Simulation summary

Within r2SCAN ΔSCF on r2SCAN+rVV10 geometries, a surface Co atom (bonded to 9 Co, and to C and Mo of the adsorbate; 0.1 Å above the adsorbate-free surface's top heavy atom; one of 3 alike) beside the adsorbed product of the step Mo(CO)6 → Mo(CO)5* + CO* on clean Co(0001) surface (coverage 1.19 × 10¹⁴ cm⁻²) (remark: its lab check passed, but had no case like this; the product may have lower forms; about the mean of a spin-split line) is found to have a ΔBE(Co 2p3/2) vs. the substrate peak of -0.07 eV, a Co 2p3/2 core-level shift excluding final-state screening, relative to the same line of the substrate of -0.04 eV and a final-state component of the Co 2p3/2 CLS (referenced to the substrate line) of -0.03 eV. Within rev-vdW-DF2, MoO2Br2* → MoO2Br* + Br* on Mo(321) with 6.3 × 10¹⁴ Br atoms/cm² present beforehand (in-plane cell area 1.11 nm²) (remark: this method missed its lab check on clean surfaces' barriers; the layer rearranges into a higher form than its reference, and a lower one may exist; the saddle has no imaginary mode on a rigid slab) is found to have an intrinsic activation energy of the surface step, from the adsorbed reactant of 0.39 eV. Within GGA-PBEsol, a-Ru54Si36O10 (rapidly cooled from the liquid state) (remark: its elements have begun to separate, so it may depend on the cell's size; a learned potential made the glass) is found to have a DOS at the Fermi level of 0.60 states/(eV atom). The reaction O-SiH2(NEt2)* + H2O2 → O-SiH2(OOH)* + HNEt2 (co-reactant's ligand exchange; following O-H* + SiH2(NEt2)2 → O-SiH2(NEt2)* + HNEt2; the grafted Si is bonded to one O of the surface) on α-cristobalite SiO2(101) with 4.9 single silanols per nm² (1.63 nm² cell) was studied in transition-state theory on HSE06-D3(BJ)//r2SCAN+rVV10 with a CCSD(T) cluster correction (remark: r2SCAN+rVV10 missed its lab check on barriers; other bonds change too), where its decadic logarithm of the unimolecular rate constant (s⁻¹) for reaction of the adsorbed complex at 300 °C equals 8.8 and its decadic logarithm of the unimolecular rate constant (s⁻¹) for reaction of the adsorbed complex at 400 °C equals 9.3. The Al–Mg complex (AlC–MgC) in cubic diamond (C) (Q = 0, S = 1/2, point group ~Cs) was studied in PBEsol on HSE06 geometries, where its total spin population on the Al atoms equals 0.04 electrons, its total spin population on the C atoms equals 0.95 electrons and its total spin population on the Mg atoms equals 0.01 electrons. Within transition-state theory on RPBE//r2SCAN+rVV10, the etch step (*N)2SiF2 + HF(g) + NH3(g) → (*N)SiF3 + *NH + NH3(g) (HF breaking the Si-N back bond, with NH3 as the proton's relay; once the site has reacted with 1 HF; the site also has a dative bond to *NH2) on β-Si3N4(0001) slab capped with 6.0 OH/nm² and 6.0 NH/nm² (simulation cell of 1.50 nm²) (remark: r2SCAN+rVV10 missed its lab check on barriers; a higher saddle may lie on the way; a lower path may exist; a proton is already shared or passed in the adsorbed state; the saddle covers only a later part of the step; the surface is metastable, as it has a lower form) is found to have a decadic logarithm of the barrier-crossing rate constant in s⁻¹ from the adsorbed state at 25 °C of -21.1, a decadic logarithm of the barrier-crossing rate constant in s⁻¹ from the adsorbed state at 250 °C of -6.5 and a decadic logarithm of the barrier-crossing rate constant in s⁻¹ from the adsorbed state at 600 °C of 1.4. a single Sb atom adsorbed at the B step edge (triangular microfacet) of Ru(0001) was studied in transition-state theory on r2SCAN+rVV10 with PBEsol's prefactor (remark: this method missed its lab check on barriers; the program warned about an electronic state; the slab's magnetism may be an artefact), where its per-path rate constant for hopping along the foot of the step at 25 °C equals 3400 s⁻¹, its per-path rate constant for hopping along the foot of the step at 100 °C equals 190000 s⁻¹, its per-path rate constant for hopping along the foot of the step at 250 °C equals 1.8e+07 s⁻¹ and its per-path rate constant for hopping along the foot of the step at 400 °C equals 2.3e+08 s⁻¹. An O atom (bonded to 3 Ga; 3.85 Å from the defect) at an O vacancy (charge 0; the missing O was bonded to 3 Ga; nearest metals Ga at 1.5 Å, Ga at 2.0 Å, Ga at 2.1 Å, In at 3.5 Å and Ga at 3.7 Å) in amorphous In-Ga oxide (In:Ga = 1:5) was studied in LAK on r2SCAN geometries (remark: such values missed their lab check; a learned potential made the glass), where its electric quadrupole coupling constant C_Q of the O-17 nucleus equals 5.49 MHz. Within HSE06-D3(BJ)//r2SCAN+rVV10, the reaction O-H* + MgCp2 → O-Mg(C5H5)* + CpH (first ligand exchange) on monoclinic ZrO2(-111), hydroxylated with 2.3 nm⁻² terminal OH, 2.3 nm⁻² bridging OH and 2.3 nm⁻² H2O (A = 1.33 nm² per surface cell) (remark: r2SCAN+rVV10 missed its lab check on barriers; a higher saddle may lie on the way) is found to have a TS energy vs. separated reactants of -1.07 eV and a backward barrier from the adsorbed products of 0.77 eV. C on N's site next to Ti on Al's site in wurtzite AlN (P63mc) (charge +1, spin 1/2, about C3v symmetry, nucleus: Al with 4 N at 1.89 to 1.90 Å, 2.97 Å from the atom with the most spin) was studied in PBEsol on HSE06 geometries (remark: the isotropic part lacks core polarization), where its isotropic hyperfine parameter a for ²⁷Al equals 11.3 MHz and its ²⁷Al dipolar hyperfine coupling b (A_∥ = a_iso + 2b) equals 0.48 MHz. Within RPBE, a single Pt adatom at an A step (with a square microfacet) of Ir(111) (remark: the same calculation in r2SCAN+rVV10 missed its lab check on metal adatoms) is found to have an atomic adsorption energy at the ascending step edge, relative to the free atom (negative if bound) of -5.252 eV. Within r2SCAN molecular dynamics, a primary Al recoil in cubic Al1 Sb1 (F-43m) (T = 0 K, N = 144 atoms, CN = 4 (Sb), PKA direction [1 1 0.17], 28° off the PKA→Sb bond vector, impact parameter b = 0.5 Å to Al 4.3 Å ahead) (remark: not checked against measurements) is found to have a stored defect energy after relaxation (15.7 eV PKA) of 2.57 eV and a stored defect energy after relaxation (17.2 eV PKA) of 4.64 eV. the reaction Ta((CH3)3CN)(N(CH3)2)2(NH2)* + H* → Ta((CH3)3CN)(N(CH3)2)(NH2)* + HN(CH3)2* on N-terminated ε-TaN(10-11) was studied in rev-vdW-DF2, where its ΔZPE‡ (forward) equals -0.06 eV. one rhenium atom on an unsupported 1H-phase MoSe2 monolayer with one selenium vacancy on the upper side was studied in r2SCAN+rVV10 (remark: this method missed its lab check; the top is a crossing of two electronic states), where its energy at the top of the pass-through barrier, relative to the atom far from the sheet equals -1.21 eV, its energy of the penetration transition state referenced to bulk Re equals 6.75 eV and its transition-state energy for passing through the sheet, relative to an adatom on the pristine sheet equals 0.10 eV. Within HSE06 on r2SCAN geometries, an O vacancy holding one H (charge 0; as H on metal; the missing O was bonded to 3 In; nearest metals In at 2.0 Å, In at 2.0 Å, In at 2.3 Å, Zn at 2.8 Å and Zn at 3.0 Å) in amorphous indium gallium zinc oxide with an atomic ratio of In:Ga:Zn = 4:2:3 (remark: not checked against measurements; a learned potential made the glass; it may ionize in a larger cell; this form is never the stable one in HSE06) is found to have a standard deviation of the full EPR spectrum due to In, Ga and H hyperfine splittings of 47.4 mT, a square root of the second central moment of the full EPR spectrum due to In, Ga and H hyperfine interactions without the nucleus contributing most of 29.2 mT and a spin PR (fraction of the ~170-atom supercell) of 0.048. the gas-phase reaction Ta(CH3)Cl4 + HCl → TaCl5 + CH4 was studied in transition-state theory with Eckart tunneling on PW6B95-D3(BJ)//ωB97X-D3(BJ) (remark: the same calculation in ωB97M-V missed its lab check on rates), where its log10 rate constant (cm3 molecule-1 s-1, 100 °C, high-P limit) equals -17.9, its log10 rate constant (cm3 molecule-1 s-1, 200 °C, high-P limit) equals -17.0, its log10 rate constant (cm3 molecule-1 s-1, 300 °C, high-P limit) equals -16.3 and its log10 rate constant (cm3 molecule-1 s-1, 400 °C, high-P limit) equals -15.9. The 48 Ga atoms in amorphous gallium-zinc oxide (2:1 Ga:Zn) (pristine structure from quench run 6) was studied in r²SCAN (remark: such values missed their lab check; a learned potential made the glass), where its mean absolute ⁷¹Ga quadrupolar coupling constant C_Q over all sites equals 16.4 MHz, its average magnitude of C_Q(⁷¹Ga) for the 39 Ga atoms bonded to 4 O equals 17.0 MHz and its average magnitude of C_Q(⁷¹Ga) for the 8 Ga atoms bonded to 5 O equals 12.8 MHz. Within r²SCAN, an O atom (bonded to 2 In and 2 Zn; to 1 In and 2 Zn without the defect; 2.90 Å from the defect) at interstitial H (charge -1; as H on metal; nearest metals Zn at 1.7 Å, In at 1.9 Å, Zn at 2.9 Å, Zn at 3.4 Å and Ga at 3.5 Å) in amorphous indium gallium zinc oxide with an atomic ratio of In:Ga:Zn = 2:1:3 (remark: not checked against measurements; a learned potential made the glass; usually not the lowest form at this charge; includes a lasting rearrangement of the glass; without the cell's charged background, about 0.2 eV higher per unit of positive charge; with the core hole its sign may differ) is found to have an initial-state contribution to the O 1s binding energy shift from the average over O atoms in the defect-free film of 0.34 eV and an initial-state O 1s core-level shift (CLS) from the same atom's binding energy in the pristine structure of 0.44 eV. HfSiO4/Si(001) interface with a nearby oxygen vacancy (amorphous HfSiO4 side, 2.7 Å from Si/HfSiO4 interface 1 at the upper Si(001) face, site with 2 Hf and 1 Si as bonded neighbors) was studied in HSE06 (remark: one site in one model), where its M_tot (spin) for charge state 0 equals 0.00 μB and its min. Si-Hf distance across vacancy (charge state 0) equals 3.09 Å. The Cl–vacancy complex (ClS–VS) in zinc-blende ZnS (F-43m) (charge +1, atom: Cl with 4 Zn at 2.50 to 2.85 Å, part of the defect) was studied in r2SCAN ΔSCF (remark: such values missed their lab check, which had only other elements), where its Cl 2p XPS chemical shift vs. Cl on the S site (q = +1) equals -0.26 eV, its initial-state contribution to the Cl 2p core-level shift relative to substitutional Cl on the S site in charge state +1 equals -0.25 eV and its final-state contribution to the Cl 2p core-level shift relative to Cl on the S site in charge state +1 equals -0.01 eV. Within r2SCAN+rVV10, the ligand transfer O* + Hhfac → O-H* + hfac*, which hands hfac to a top Ti atom (originally bonded to 5 O) on TiO2 (rutile, P4₂/mnm, clean (110) surface) (surface area of 1.15 nm² per cell) (remark: sensitive to the slab's thickness) is found to have a ZPE correction to the activation energy from the adsorbed state of -0.02 eV, a zero-point energy correction to the transition-state energy, relative to the separated reactants of -0.01 eV, a ZPE contribution to the adsorption energy of the unreacted adsorbed state of 0.01 eV and a zero-point correction to ΔE_r, infinitely separated reactants to product of -0.04 eV. near-interfacial H_i defect in an a-Y2O3/a-SiO2 stack (5.6 Å into the amorphous Y2O3 from interface 2, bonded to 1 O + 1 Y at charge +1, bonded to 4 Y at charge -2, Fermi level at the VBM of amorphous Y2O3, against H2 molecules) was studied in r²SCAN (remark: one site in one model; not checked against measurements), where its ΔE_f, charge state +1 equals -1.98 eV. a vacuum-separated Hf0.5Zr0.5O2 (110) slab containing 8 cation layers and constructed from the monoclinic structure (space group P21/c) (alternating Hf and Zr planes, 3 O adsorbed as peroxide on each surface per 38 Å² cell) was studied in r2SCAN+rVV10 (remark: not checked against measurements), where its mean bond length of peroxide O bound to 3 cations (at the face with the higher vacuum level) equals 2.23 Å and its mean Bader charge of peroxide O bound to 3 cations (at the face with the higher vacuum level) equals -0.74 e. Interstitial Ru (Ru_{i}) in alpha-GaN (charge +1, spin 1/2, about Cs symmetry, nucleus: N with 4 Ga at 1.92 to 2.03 Å and 1 Ru at 2.50 Å, 2.5 Å from the atom with the most spin) was studied in HSE06 (remark: this charge is never the stable one), where its ¹⁴N principal hyperfine coupling constant (smallest in magnitude) equals 55.0 MHz, its ¹⁴N A-tensor eigenvalue of intermediate magnitude equals 55.4 MHz, its principal ¹⁴N hyperfine coupling constant of largest magnitude equals 72.0 MHz and its core polarisation term of the ¹⁴N isotropic HFCC equals -4.88 MHz.